Simulation summary

Pd2Si (11-21)/ZnF2 (101) stack by r2SCAN+rVV10 → shortest distance across 1.78 Å, interface dipole -0.184 eV
TiN (100)/FeSi (110) Schottky contact, fit 3 by r2SCAN+rVV10 with HSE06 band edges (remark: this method failed a lab check: a barrier's change between two metals on one substrate) → electron barrier 0.788 eV, hole barrier 0.668 eV
indium(III) nitride (space group F-43m) by r²SCAN → work of adhesion to GaN(10−10) by r2SCAN 1.07 J/m²
GaP/In0.3125Ga0.6875P heterojunction on a (001) In0.3125Ga0.6875P substrate by HSE06+SOC → electron barrier from the first layer into the second 0.228 eV, hole barrier from the first layer into the second 0.0984 eV, theoretical first layer's gap 1.81 eV, theoretical second layer's gap 2.14 eV
Ce(111) on Ti2N(111) (anti-rutile structure) by r2SCAN+rVV10 → work of separation 2.59 J/m², work of adhesion (at most twice the metal's surface energy) 2.59 J/m², contact angle 36.4 degrees, spacing 2.45 Å
Pnma TaVO5(010) on Fd-3m Si(111), fit 2 by r2SCAN+rVV10 with HSE06 band edges → valence offset (film less substrate) -3.13 eV, conduction offset (film less substrate) -0.749 eV
Sn (101)/Ti2AlN (10-10) stack by r2SCAN+rVV10 → work of separation 1.65 J/m², shortest distance across 2.72 Å, contact potential 0.0455 eV
β-Al0.25Ga1.75O3/β-Al0.75Ga1.25O3 on β-Al0.25Ga1.75O3(−201) by a dielectric-dependent hybrid+SOC → electron barrier from the first layer into the second 0.407 eV, theoretical first layer's gap 5.31 eV, theoretical second layer's gap 5.82 eV
Sn5O2(PO4)2 (space group P-1) by r²SCAN → energy of formation -1.85 eV per atom
tetragonal MoO2 (100)/PbS (111) stack by r2SCAN+rVV10 (remark: this method failed a lab check: work of separation) → work of separation 0.305 J/m²
Ti (0001)/YF3 (010) stack by r2SCAN+rVV10 (remark: this method failed a lab check: work of separation) → work of separation 0.956 J/m²
CaIn2P2 (space group P63/mmc), (10-10) surface by r2SCAN+rVV10 → surface energy 0.89 J/m²
MnCo(110) (space group Pm-3m) by r²SCAN → work function 4.35 eV
MgO (100)/HoNiSb (100) by r2SCAN+rVV10 with HSE06 band edges (remark: 4f levels left out) → valence offset (film less substrate) -3.81 eV, conduction offset (film less substrate) 2.47 eV
Au (111)/CaO (100) stack by r2SCAN+rVV10 → shortest distance across 3.06 Å, interface dipole 1.63 eV
β-Al0.25Ga1.75O3/β-Al1.25In0.5Ga0.25O3 heterojunction on a (010) β-Ga2O3 substrate by a dielectric-dependent hybrid+SOC → electron barrier from the first layer into the second 0.185 eV, theoretical first layer's gap 5.24 eV, theoretical second layer's gap 5.59 eV
β-Al0.5In0.5GaO3/β-Ga2O3 heterojunction on a (010) β-Al0.5In0.5GaO3 substrate by a dielectric-dependent hybrid+SOC → electron barrier from the first layer into the second -0.0196 eV, theoretical first layer's gap 4.68 eV, theoretical second layer's gap 4.80 eV
Cu (111)/SrGa4 (103) stack by r2SCAN+rVV10 → work of separation 2.17 J/m², shortest distance across 2.42 Å, contact potential 0.865 eV
Ti5Si3 (0001)/hexagonal Si3N4 (0001) Schottky contact by r2SCAN+rVV10 with HSE06 band edges (remark: this method failed a lab check: a barrier's change between two metals on one substrate) → electron barrier 3.54 eV, hole barrier 2.25 eV
NiSi contact to GaSb (110) by r²SCAN → interface energy 0.988 J/m²
Ta2N (11-2-1)/ThP (100) stack by r2SCAN+rVV10 → work of separation 2.30 J/m², shortest distance across 2.54 Å, contact potential 1.48 eV
Pt3Ge2 (001)/PbS (111) Schottky contact by r2SCAN+rVV10 with HSE06 band edges (remark: this method failed a lab check: a barrier's change between two metals on one substrate) → hole barrier 0.206 eV
Pt2Si (112)/AlInP2 (112) [zincblende (110)] stack by r2SCAN+rVV10 → shortest distance across 2.34 Å, interface dipole 0.691 eV
Al (100)/CuCrO2 (1-102) Schottky contact by r2SCAN+rVV10 with HSE06 band edges (remark: this method failed a lab check: a barrier's change between two metals on one substrate) → electron barrier 1.75 eV, hole barrier 1.51 eV